{"compound": "reaction PbOF2(g) + e⁻ → PbF2⁺(g) + O⁻(g) + e⁻", "method": "r2SCAN-D4//ωB97X-D3(BJ)", "remark": "not checked against measurements", "Eth (thermochemical, 0 K) [eV]": 10.42}
{"compound": "1,4-di-tert-butyl-1,4-diazabutadiene adsorbed on α-cristobalite SiO2(101) with 4.9 single silanols per nm²", "system": "adsorbed without dissociation, 0.61/nm²", "method": "ωB97M-V//r2SCAN+rVV10", "remark": "the same calculation in r2SCAN+rVV10 missed its lab check", "E_slab+ads − E_slab − E_ads,free [eV]": -1.10}
{"compound": "low-density a-InGaZnO4 (ρ = 5.24 g/cm³)", "system": "Zn atom (with a share of the trapped electrons; neighbours O at 1.90, 1.93, 1.97 and 2.24 Å; nearest metal Ga at 3.19 Å; 2.46 Å from the defect) at an O vacancy (charge 0; the missing O was bonded to 2 In and 2 Zn; nearest metals In at 1.8 Å, In at 2.2 Å, Zn at 2.5 Å and Zn at 2.6 Å)", "method": "LAK on r2SCAN geometries", "remark": "such values missed their lab check; a learned potential made the glass", "⁶⁷Zn quadrupole coupling constant (C_Q) [MHz]": 32.0, "asymmetry parameter of the nuclear quadrupole interaction": 0.39}
{"compound": "Ir on Ti's site in amorphous TiN", "system": "mean over sites", "method": "RPBE on r2SCAN geometries", "remark": "not checked against measurements; a learned potential made the glass; some hops don't start from their lowest state; some hops differ from the host atom's; sites were chosen for an easy hop of the host's atom", "attractive interaction energy with a neighbouring Ti vacancy (negative if repulsive) [eV]": -0.38, "vacancy-hop activation energy relative to Ti self-diffusion (migration barrier difference minus binding energy) [eV]": -0.30}
{"compound": "aluminum antimonide (AlSb)", "system": "O at the Sb position (O_Sb), μi = μi(pure element) for every species", "method": "HSE06 hybrid DFT", "remark": "not checked against measurements", "defect formation energy E^f for a mid-gap Fermi level [eV]": -1.21, "q minimizing the formation energy E_f(q) at EF = Eg/2 above the VBM [e]": -1, "E_form at the VBM (q = +1) [eV]": -1.78, "E_form at the VBM (q = -1) [eV]": -0.33}
{"compound": "C adlayer on the Ir(211) surface", "system": "in-plane cell area 1.09 nm²", "method": "rev-vdW-DF2", "surface work function at 0.9 adsorbates/nm² [eV]": 5.62, "layer-averaged Bader charge of the adsorbates at a surface density of 0.9 nm⁻² [e]": -0.49, "surface work function at 3.7 adsorbates/nm² [eV]": 5.75, "layer-averaged Bader charge of the adsorbates at a surface density of 3.7 nm⁻² [e]": -0.52, "surface work function at 5.5 adsorbates/nm² [eV]": 5.80, "layer-averaged Bader charge of the adsorbates at a surface density of 5.5 nm⁻² [e]": -0.52}
{"compound": "HfO2:Cr (Pca2₁, 18.8% cation-site substitution, 4.69% of O sites vacant for charge balance)", "system": "zero stress, single Hf26Cr6O61 SQS, single domain, axis 1 ∥ long axis, axis 3 ∥ P (fluorite reference)", "method": "DFT (PBEsol)", "remark": "not checked against measurements", "elastic stiffness constant C11 [GPa]": 277, "elastic stiffness constant C22 [GPa]": 337, "elastic stiffness constant C33 [GPa]": 322, "elastic stiffness constant C23 [GPa]": 102, "elastic stiffness constant C13 [GPa]": 83, "elastic stiffness constant C12 [GPa]": 114}
{"compound": "reaction of adsorbed cyclo[C(CHC)CCCHCHCH] with adsorbed O to adsorbed cyclo[C(CC)CCCHCHCH] and OH on Mo(321)", "method": "harmonic transition-state theory on rev-vdW-DF2", "remark": "this method missed its lab check on barriers", "200 °C forward rate constant per site at unit coverages, log10(k/s⁻¹)": -5.0, "300 °C forward rate constant per site at unit coverages, log10(k/s⁻¹)": -1.8, "400 °C forward rate constant per site at unit coverages, log10(k/s⁻¹)": 0.5, "log10 of the reverse reaction rate per site in s⁻¹ at unit coverages and 300 °C": 3.1}
{"compound": "NH2/NH-terminated β-Si3N4(0001) (6.0 and 6.0 nm⁻², respectively)", "system": "reaction N-SiH(NMe2)2* + NH2 → N-Si(NMe2)2* + NH3 (hydrogen abstraction by a radical; following N-H* + SiH(NMe2)3 → N-SiH(NMe2)2* + HNMe2; the grafted Si is bonded to one NH of the surface), in-plane supercell area of 1.50 nm²", "method": "HSE06-D3(BJ)//r2SCAN+rVV10 with a CCSD(T) cluster correction", "remark": "not checked against measurements; no saddle was found", "overall barrier Eb (biggest climb from any state to a downstream state, up to and including desorption) [eV]": 0.26}
{"compound": "clean C54-TiSi2(001)", "system": "reaction HfCpCl3 → Hf(C5H5)Cl2* + Cl* (HfCpCl3 = trichloro(cyclopentadienyl)hafnium), surface cell area 1.57 nm², p = 10 Pa", "method": "transition-state theory on r2SCAN+rVV10", "remark": "this method missed its lab check on sticking probabilities; an upper limit; includes a rearrangement of the surface; no saddle was found; other bonds change too; the slab has a lower form", "log₁₀ of the net reaction rate per surface site (s⁻¹) at 150 °C, side reactions ignored": 4.1, "log₁₀ of the net reaction rate per surface site (s⁻¹) at 250 °C, side reactions ignored": 4.1, "log₁₀ of the net reaction rate per surface site (s⁻¹) at 350 °C, side reactions ignored": 4.1, "log₁₀ of the net reaction rate per surface site (s⁻¹) at 450 °C, side reactions ignored": 4.0}
{"compound": "polar Ab Bc configuration of parallel bilayer BN", "system": "with +4% biaxial strain applied, stacking notation starts at the bottom, capitals mark anions", "method": "r2SCAN+rVV10", "remark": "not checked against measurements", "spacing of the atomic planes bounding the van der Waals gap [Å]": 3.294, "electrostatic potential step Δφ across the slab (vacuum above minus below) [mV]": 141.6, "ω_shear (rigid layers) [cm-1]": 38.3, "rigid-layer compressional mode frequency [cm-1]": 87.2, "site-averaged interlayer electrostatic potential difference φ_upper − φ_lower [mV]": 137.7, "net number of electrons transferred per unit area from the lower layer to the upper layer [×10¹² cm⁻²]": -3.63}
{"compound": "hexagonal close-packed Ti", "system": "O_i diffusion, path: the lowest for long-range travel", "method": "DFT (PBEsol)", "remark": "this method missed its lab check", "activation energy for migration under hydrostatic strain, volume change -1.5% [eV]": 2.223, "activation energy for migration under hydrostatic strain, volume change +1.5% [eV]": 2.128, "diffusion barrier at -2% equibiaxial strain in the (001) plane [eV]": 2.258, "lowest migration barrier over all orientations with uniaxial stress along [100] giving -1% strain [eV]": 2.160}